Al2In3As5(100) surface [Imm2], 4.2 Å thick layer | PET-OMAD-S (machine-learned potential) | surface formation energy 0.54 J/m2
tetrataenite (FeNi), (101) facet, 8.2 Å thick layer | PBE | surface formation energy 2.13 J/m2
AlB2-type zirconium diboride(11-20) surface, 6.3 Å thick layer | SevenNet-l3i5 (machine-learned potential) | surface formation energy 2.42 J/m2
Cd2SeTe(11-20) surface [R3m], 6.7 Å thick layer | LDA | surface formation energy 0.38 J/m2
NiPtSi(110) surface [F-43m], 3.9 Å thick layer | SevenNet-l3i5 (machine-learned potential) | surface formation energy 1.35 J/m2
chalcopyrite silver aluminum selenide(110) surface, 6.4 Å thick layer | PBEsol (remark: doubtful: it includes the strain energy of another functional's geometry) | surface formation energy 0.38 J/m2
thortveitite-type magnesium pyroarsenate(110) surface, 5.1 Å thick layer | SevenNet-0 (machine-learned potential) (remark: doubtful: the cells may differ in a second way, such as a distortion that only some of them made, so their differences needn't come from the stated change) | surface formation energy 0.58 J/m2
PdPtSi2(100) surface [Pmn21], 7.1 Å thick layer | PET-MAD-S 1.6 (machine-learned potential) | surface formation energy 1.54 J/m2
bcc tungsten(111) surface, 6.4 Å thick layer | EAM (force field) | surface formation energy 3.33 J/m2 [experiment: W (Im-3m): mean surface energy 2.8 J/m² (crystal-vapor)]
cinnabar cadmium telluride(10-10) surface, 5.2 Å thick layer | Stillinger-Weber (force field) | surface formation energy 0.60 J/m2
alpha-PbO2-type SnO2 [Pbcn], (100) surface, 9.6 Å film | rigid-ion Morse (force field) | surface formation energy 2.64 J/m2
WN2 [P63/mmc], (11-20) surface, 7.3 Å film | PBEsol | surface formation energy 3.68 J/m2
Re2Y(10-10) surface [P63/mmc], 4.7 Å thick layer | AM05 (remark: doubtful: it includes the strain energy of another functional's geometry) | surface formation energy 2.53 J/m2
FeLiSSe(11-20) surface [P3m1], 5.3 Å thick layer | PBEsol (remark: doubtful: it includes the strain energy of another functional's geometry) | surface formation energy 0.23 J/m2
HfZr2Ni3Al3 [Amm2], (010) surface, 11.9 Å film | PBE | surface formation energy 2.10 J/m2
TiVO4 [P-421m], (100) surface, 9.1 Å film | r²SCAN+rVV10 (remark: doubtful: it includes the strain energy of another functional's geometry) | surface formation energy 0.92 J/m2
η-AuSn4 [Ccce], (110) surface, 8.6 Å film | PBEsol | surface formation energy 0.53 J/m2
anti-NiAs-type niobium nitride(11-20) surface, 6.0 Å thick layer | PET-MAD-S 1.6 (machine-learned potential) | surface formation energy 2.63 J/m2
MoGeSi(110) surface [I4mm], 4.6 Å thick layer | PBEsol | surface formation energy 2.11 J/m2
theta-tantalum nitride(11-20) surface, 8.8 Å thick layer | r²SCAN | surface formation energy 3.46 J/m2
TiZrSi2(010) surface [P21/m], 5.6 Å thick layer | MACE-MPA-0 (machine-learned potential) | surface formation energy 1.86 J/m2
Li4C2PN3(110) surface [Amm2], 4.0 Å thick layer | PBE (remark: doubtful: it includes the strain energy of another functional's geometry) | surface formation energy 0.11 J/m2
lithium iron(III) oxide(11-20) surface [R-3m], 8.4 Å thick layer | PET-OMat-S (machine-learned potential) | surface formation energy 1.50 J/m2
Au2PtIr(11-20) surface [P-6m2], 5.5 Å thick layer | PBE (remark: doubtful: it includes the strain energy of another functional's geometry) | surface formation energy 1.38 J/m2